DFT results

With r2SCAN+rVV10, we obtain for the reaction O-SnMe(NMe2)2* + H2O → O-SnMe(NMe2)(OH)* + HNMe2 (co-reactant's ligand exchange; following O-H* + SnMe(NMe2)3 → O-SnMe(NMe2)2* + HNMe2; the grafted Sn is bonded to one O and one OH of the surface) on hydroxylated (010) surface of β-Ga$_{2}$O$_{3}$ with terminal and bridging OH densities of 5.8 and 5.8 nm⁻², respectively (periodic surface cell, 1.37 nm²) a R(Sn-O) in the transition-state geometry, new bond of 2.78 Å, a R(H-O) in the transition-state geometry, new bond of 1.34 Å, a R(H-N) in the transition-state geometry, new bond of 1.66 Å, a transition-state interatomic distance of the O–H bond broken in the reaction, smaller of two values of 1.01 Å, a transition-state interatomic distance of the O–H bond broken in the reaction, larger of two values of 1.09 Å and a d(Ga–N) at the TS (bond cleaved) of 3.26 Å.